CdZn3O4 in P3m1, neutral Zn-on-Cd antisite, 32-atom cell, from the pure elements by SevenNet-0 (machine-learned potential) -> defect formation energy -1.1 eV
NaBiTi₂O₆ in R3, neutral Na-on-Ti antisite defect (6-fold site), 30-site supercell, all Δμ = 0 relative to the elemental phases by PBE -> defect formation energy 8.7 eV
TaS2, neutral Ta vacancy in a sheet, 36-atom cell, Ta-rich by PBEsol -> defect formation energy 6.2 eV
La2C3 in I-43d, neutral C vacancy, 40-atom cell, La-rich by PBE+D4 (remark: doubtful: it includes the strain energy of another functional's geometry) -> defect formation energy 0.5 eV
ZnSiN₂ in R3m, neutral H at an interstitial site, 28-site supercell, all Δμ = 0 relative to the elemental phases by MACE-MPA-0 (machine-learned potential) (remark: doubtful: it includes the strain energy of another functional's geometry) -> defect formation energy 1.0 eV
AgPS₃ in C2/m, neutral S-on-Ag antisite defect, 30-site supercell, all Δμ = 0 relative to the elemental phases by PBEsol -> defect formation energy 1.2 eV
In₂GaAs₃ in P3m1, neutral As vacancy (next to 3 Ga and 1 In), 24-site supercell, all Δμ = 0 relative to the elemental phases by PET-MAD-S 1.6+D3(BJ) (machine-learned potential) -> defect formation energy 3.1 eV
InGaP2 in Pmn21, neutral P-on-In antisite, under -2.25% of biaxial strain in the (001) plane, 32-atom cell, from the pure elements by PBE -> defect formation energy 2.0 eV
AlIn₂GaAs₂Sb₂ in Pmm2, neutral In vacancy, 32-site supercell, all Δμ = 0 relative to the elemental phases by PET-MAD-S 1.6 (machine-learned potential) -> defect formation energy 2.4 eV
gray tin (Sn), neutral lattice vacancy, 32-site supercell, all Δμ = 0 relative to the elemental phases by LDA (remark: doubtful: it includes the strain energy of another functional's geometry) -> defect formation energy 2.3 eV; vs experiment: Sn (I41/amd): vacancy formation energy 0.51 eV (single-vacancy assignment uncertain)
ordered Ge₁.₅Si₁.₅N₄ in R3, neutral N vacancy (next to 2 Ge and 1 Si), 28-site supercell, all Δμ = 0 relative to the elemental phases by LDA (remark: doubtful: it includes the strain energy of another functional's geometry) -> defect formation energy 4.0 eV
Hf₃SSe₅ in P3m1, neutral Hf vacancy (site 3 of 3), 63-site supercell, all Δμ = 0 relative to the elemental phases by PBE+D3(BJ) (remark: doubtful) -> defect formation energy 6.9 eV
Na₅C₃N₆ in Im3̄m, neutral N vacancy, 28-site supercell, all Δμ = 0 relative to the elemental phases by MACE-MPA-0 (machine-learned potential) -> defect formation energy 0.3 eV
TaMoC₂ in P6̄m2, neutral Ta vacancy, 36-site supercell, all Δμ = 0 relative to the elemental phases by PBEsol -> defect formation energy 5.0 eV
ordered Sn₀.₅Si₀.₅C in P3m1, neutral Sn-on-Si antisite defect (site 3 of 3), 36-site supercell, all Δμ = 0 relative to the elemental phases by rSCAN (remark: doubtful: it includes the strain energy of another functional's geometry) -> defect formation energy 1.4 eV
ordered Hf₀.₇₅Zr₀.₂₅N in Pm3̄m, neutral N vacancy (next to 6 Hf), 32-site supercell, all Δμ = 0 relative to the elemental phases by LDA (remark: doubtful: it includes the strain energy of another functional's geometry) -> defect formation energy 4.3 eV